First-principles data

Q: What does r2SCAN meta-GGA give for IrPd2Pt6 (C2/m, no. 12)?
A: The NN Ir–Pt separation is 2.74 Å, the NN Pd–Pt separation is 2.74 Å and the nearest-neighbour spacing d(Pt–Pt) is 2.76 Å.

Task: estimate the r2SCAN meta-GGA result for Y3Sc2Zn3 (Immm, no. 71).
Answer: EFG V_zz (Sc) 2.81 ×10²¹ V/m², EFG asymmetry parameter η at the Sc site 0.23, magnitude of e²qQ/h at the Sc site 14.9 MHz and maximum scandium nuclear quadrupole resonance (NQR) frequency 3.18 MHz